compound & space group & case & functional & remark & result \\
\hline
Mg$_{7}$Y$_{3}$Ru & No. 194 & - & BLYP & - & density of electronic states g(E) within roughly 0.4 eV on either side of the Fermi level 0.667 states/eV per atom \\
FeCoNi$_{2}$Pt$_{4}$ & No. 139 & - & HISS & - & density of electronic states g(E) within roughly 0.4 eV on either side of the Fermi level 0.283 states/eV per atom; spin polarization near E$_{F}$ -44.05 %; largest on-site spin moment 3.820 Bohr magnetons \\
Ba$_{2}$RhPdGa & No. 129 & neutral $\mathrm{V_{Ga}}$, 30-atom host supercell & PBEsol & - & density of electronic states g(E) within roughly 0.4 eV on either side of the Fermi level 0.483 states/eV per atom \\
YNi3Cu2 & P6/mmm & Au substituting for Cu, 1 in 12 & MS0 & - & density of electronic states g(E) within roughly 0.4 eV on either side of the Fermi level 0.815 states/eV per atom \\
Zn$_{4}$Al$_{3}$ & No. 176 & neutral $\mathrm{Al_{Zn}}$ (next to 3 Al and 9 Zn), 28-atom host supercell & r²SCAN & - & density of electronic states g(E) within roughly 0.4 eV on either side of the Fermi level 0.346 states/eV per atom \\
BaPtPd$_{2}$Ga$_{4}$ & No. 166 & - & HSE06 & - & density of electronic states g(E) within roughly 0.4 eV on either side of the Fermi level 0.308 states/eV per atom \\
Ti$_{3}$Ir$_{2}$Ge$_{3}$ & No. 189 & neutral $\mathrm{V_{Ge}}$, 24-atom host supercell & HSE06 & doubtful: the average over energy may be far from the value at the Fermi level itself, and can even change the other way & density of electronic states g(E) within roughly 0.4 eV on either side of the Fermi level 0.486 states/eV per atom \\
VMoMn4 & F-43m & neutral Mo vacancy, 24-atom cell & HSE06 & - & density of electronic states g(E) within roughly 0.4 eV on either side of the Fermi level 0.813 states/eV per atom \\
ScFe2Pt9 & P4/mmm & - & r2SCAN+rVV10 & not the ground state & density of electronic states g(E) within roughly 0.4 eV on either side of the Fermi level 0.677 states/eV per atom; spin polarization near E$_{F}$ -8.69 %; largest on-site spin moment 3.636 Bohr magnetons \\
CuNi$_{2}$TeO$_{6}$ & No. 146 & - & PBEsol & - & density of electronic states g(E) within roughly 0.4 eV on either side of the Fermi level 0.442 states/eV per atom; spin polarization near E$_{F}$ -56.71 %; largest on-site spin moment 1.397 Bohr magnetons \\
SrMg6Zn4 & P-6m2 & Pb substituting for Mg (12-fold site), 1 in 18 & r²SCAN & - & density of electronic states g(E) within roughly 0.4 eV on either side of the Fermi level 0.341 states/eV per atom \\
Rh$_{2}$CuGe & No. 225 & $\mathrm{Ir_{Rh}}$, 1 of 16 replaced & HSE06 & - & density of electronic states g(E) within roughly 0.4 eV on either side of the Fermi level 0.266 states/eV per atom \\
CaLa3Ti4O12 & Pm & F substituting for O (site 7 of 8), 1 in 24 & r2SCAN+D3(BJ)-ATM & - & density of electronic states g(E) within roughly 0.4 eV on either side of the Fermi level 0.424 states/eV per atom \\
NbAgIn$_{2}$ & No. 123 & $\mathrm{Mg_{Ag}}$, 1 of 8 replaced & N12 & - & density of electronic states g(E) within roughly 0.4 eV on either side of the Fermi level 0.473 states/eV per atom \\
MAB phase Mo$_{2}$AlB$_{2}$ & - & - & vdW-DF & - & density of electronic states g(E) within roughly 0.4 eV on either side of the Fermi level 0.447 states/eV per atom \\
Zr$_{2}$Nb$_{2}$CN & No. 99 & vanadium substituting for Nb (next to 4 C and 1 N), 1 of 8 replaced & r²SCAN & - & density of electronic states g(E) within roughly 0.4 eV on either side of the Fermi level 0.690 states/eV per atom \\
K$_{2}$NaGa$_{3}$Te$_{6}$ & No. 12 & - & PBEsol & - & density of electronic states g(E) within roughly 0.4 eV on either side of the Fermi level 0.338 states/eV per atom \\
MgNiIn & Pnma & - & HSE06 & - & density of electronic states g(E) within roughly 0.4 eV on either side of the Fermi level 0.365 states/eV per atom \\
HfZr4Se7Te3 & P3m1 & - & mTASK & - & density of electronic states g(E) within roughly 0.4 eV on either side of the Fermi level 0.119 states/eV per atom \\
HfZrCTe & P-3m1 & neutral C vacancy (next to 6 Zr), 32-atom cell & PBEsol & - & density of electronic states g(E) within roughly 0.4 eV on either side of the Fermi level 0.365 states/eV per atom \\
Pd$_{5}$CdP & No. 123 & $\mathrm{As_{P}}$, 1 of 4 replaced & r²SCAN & - & density of electronic states g(E) within roughly 0.4 eV on either side of the Fermi level 0.371 states/eV per atom \\
NiSiP$_{2}$ & No. 156 & $\mathrm{Ge_{Si}}$, 1 of 9 replaced & r2SCAN+rVV10 & - & density of electronic states g(E) within roughly 0.4 eV on either side of the Fermi level 0.359 states/eV per atom \\
Ti$_{2}$IrPtCu$_{2}$Al$_{2}$ & No. 115 & - & HSE06 & - & density of electronic states g(E) within roughly 0.4 eV on either side of the Fermi level 0.432 states/eV per atom \\
Ru$_{2}$NiAgAl$_{6}$ & No. 5 & - & r²SCAN & - & density of electronic states g(E) within roughly 0.4 eV on either side of the Fermi level 0.182 states/eV per atom \\
Ni6Zn8Ga & R-3 & - & r2SCAN+rVV10 & - & density of electronic states g(E) within roughly 0.4 eV on either side of the Fermi level 0.494 states/eV per atom \\
CaCuO2 & P4/mmm & Lu substituting for Ca, 1 in 8 & PBEsol & - & density of electronic states g(E) within roughly 0.4 eV on either side of the Fermi level 0.165 states/eV per atom \\
YGa$_{6}$ & No. 125 & - & PBEsol & - & density of electronic states g(E) within roughly 0.4 eV on either side of the Fermi level 0.172 states/eV per atom \\
MgLaSn & No. 129 & - & optB88-vdW & - & density of electronic states g(E) within roughly 0.4 eV on either side of the Fermi level 0.749 states/eV per atom \\
Sc$_{5}$Pt$_{4}$Sn & No. 123 & $\mathrm{Ti_{Sc}}$ (site 3 of 3), 1 of 20 replaced & optB88-vdW & - & density of electronic states g(E) within roughly 0.4 eV on either side of the Fermi level 0.752 states/eV per atom \\
W2SeTe3 & - & neutral Te-on-Se antisite in a sheet, 36-atom cell & r²SCAN & - & density of electronic states g(E) within roughly 0.4 eV on either side of the Fermi level 0.186 states/eV per atom \\
MnB3 & C2/m & - & LDA & - & density of electronic states g(E) within roughly 0.4 eV on either side of the Fermi level 0.410 states/eV per atom; spin polarization near E$_{F}$ 1.51 %; largest on-site spin moment 0.869 Bohr magnetons \\
Ta$_{4}$Se$_{3}$S$_{5}$ & No. 8 & - & rVV10 & - & density of electronic states g(E) within roughly 0.4 eV on either side of the Fermi level 0.483 states/eV per atom; Hill-averaged shear modulus G$_{H}$ 20.97 GPa; VRH Young's modulus 54.25 GPa; largest normal-mode wavenumber at the simulation cell's Brillouin-zone center 339.1 1/cm; TaSe$_{2}$–TaS$_{2}$ mixing energy (R$\bar{3}$m endmembers as reference) -0.143 meV/atom; polycrystalline Poisson's ratio ν (Hill average) 0.294 \\